Computed values

When CaZnCdTeO6 [R3] is calculated with WC (remark: doubtful: it includes the strain energy of another functional's geometry), the energy of mixing from CaZn2TeO6 and CaCd2TeO6 in the R3 structure is 30.24 meV/atom.